DFT results

Task: estimate the DFT (PBE) result for chalcostibite CuSbS2 [Pnma] (+1.6% biaxial strain in the (001) plane).
Answer: mh* (harmonic average over directions) 2.078 mₑ, strain energy 2.735 meV/atom and average in-plane normal stress (+ tensile, − compressive) 1.343 GPa

Task: estimate the DFT (PBE) result for BiMn2VO7 [Cm] (remark: doubtful).
Answer: mh* (harmonic average over directions) 1.282 mₑ

Q: What does DFT-LDA give for ordered Mg0.4Zn0.6O [R3m]?
A: The mh* (harmonic average over directions) is 0.830 mₑ.

Task: estimate the DFT (PBE) result for matlockite-type BaFCl (at 1 GPa).
Answer: mh* (harmonic average over directions) 1.493 mₑ

Task: estimate the r2SCAN+D3(BJ) result for LaAgTa2O7 [I-4m2] (-2% uniaxial strain along [110]) (remark: doubtful).
Answer: mh* (harmonic average over directions) 4.640 mₑ

Task: estimate the DFT (r2SCAN) result for YScInN3 [P3m1] (+4.5% shear strain between [11-20] and [1-100]).
Answer: mh* (harmonic average over directions) 0.457 mₑ, strain energy 10.24 meV/atom and shearing stress (τ) 5.570 GPa

Q: What does DFT (PBE) give for VCoSi [F-43m]?
A: The mh* (harmonic average over directions) is 0.680 mₑ.

Task: estimate the DFT (PBEsol) result for Rb2GeSe3 [C2/m].
Answer: mh* (harmonic average over directions) 1.522 mₑ